- KCuO2(010) in Pmmm: r²SCAN surface energy 0.42 J m-2
- NiAs-type FeN(21-30): r²SCAN (remark: perhaps lowered by a distortion) surface energy 1.42 J m-2
- Sc6O5N(111) in P4/mmm: r²SCAN surface energy 1.32 J m-2
- La2Si2As2P3H in P21, (100) surface: r²SCAN surface energy 0.68 J m-2